| formula | system | theory | remark | adsorption energy of the reacted state relative to the gas-phase molecule (negative if exothermic) [eV] |
|---|---|---|---|---|
| AlEt3 adsorbed on bare Si(100), with buckled dimers (p(2×2)) | coverage 0.85 per nm², reacted: split into AlC4H10 (on Si) and C2H5 (on Si), 1 Al-C bond opened | r²SCAN+rVV10 | this method missed its lab check; counts from the monomer, though the vapour can be largely dimers; other products may be lower | -3.27 |
| CO2 on amorphous SiO2 with 4.1 OH/nm² | coverage 0.69 per nm², reacted: its C on 1 O, 1 of its O on 1 Si, inserted into a surface bond, and in the surface 1 Si-O bond opened | r²SCAN+rVV10 | this method missed its lab check; one small patch, and a learned potential made the glass; the surface is metastable, as it has a lower form; other products may be lower | -0.48 |
| Sn(NMe2)4 adsorbed on Si0.5Ge0.5(100)-(2×1), with one H on each dimer atom | coverage 0.82 per nm², reacted: split into SnC6H18N3 (on Ge) and C2H6N (on Si), 1 Sn-N bond opened | HSE06-D3//r²SCAN+rVV10 | not checked against measurements; one random arrangement of the alloy; other products may be lower | -1.62 |
| B2H6 adsorbate on a bare m-ZrO2(-111) slab | coverage 0.75 per nm², reacted: 1 of its B on 1 O, 3 of its H on 1 Zr, 1 of its B on 1 Zr, rearranged, and in the adsorbate 1 B-H bond opened | r²SCAN+rVV10 | not checked against measurements; other products may be lower | -1.77 |